Computed values

1. ordered ZnSn₀.₅Si₀.₅As₂ (space group I4̄), Al_Si: HSE06 hybrid DFT charge-state transition level (0/1−) referenced to the VBM 0.02 eV, charge-state transition level (0/1−) under the CBM 1.34 eV
2. lithium niobate-type GeO₃Zn, V_O: r2SCAN with HSE06 band edges (remark: further charges may be stable) charge-state transition level (2+/0) referenced to the VBM 2.73 eV, charge-state transition level (2+/0) under the CBM 0.94 eV
3. (100)-oriented Rb₂Se₅ surface (space group P2₁2₁2₁), terminated by half a plane of Se over Rb: r2SCAN+rVV10 E_surf 0.33 J/m^2
4. BaAgAuBi2 (space group P21/m), (001) surface, ending in half a plane of Ag over Ba: r2SCAN+rVV10 E_vac − E_F 3.08 eV
5. LaS₂ (space group Pnma), F_S, Wyckoff position 4c at (0.1, 0.25, 0.66): r2SCAN with HSE06 band edges charge-state transition level (1+/1−) referenced to the VBM 0.90 eV, charge-state transition level (1+/1−) under the CBM 0.40 eV
6. (100)-oriented Ba₃BrGaS₄ surface (space group Pnma), terminated by Br over S, from the bulk band edges: HSE06 hybrid DFT ionisation energy 6.42 eV
7. rock-salt GaN (space group Fm-3m), (100) surface, ending in GaN over GaN, from the bulk band edges: r2SCAN meta-GGA EA 3.66 eV; vs lab value: GaN (wurtzite, P63mc): electron affinity = 4.1 eV (298 K)
8. As₂Ba₂OZn₂ (space group P6₃/mmc), V_Zn[0], Zn-rich chemical potentials: r2SCAN meta-GGA E_f 2.08 eV